| compound | space group | method | a-axis lattice constant [Å] | unit cell dimension b [Å] | unit-cell parameter c [Å] | mass per unit volume [g/cm^3] | mean nearest-neighbour distance [Å] | avg. distance from Pb to its 11 NNs [Å] |
|---|---|---|---|---|---|---|---|---|
| Ti4PbSn | #38 | r²SCAN | 5.659 | 4.772 | 8.265 | 7.699 | 2.765 | 2.961 |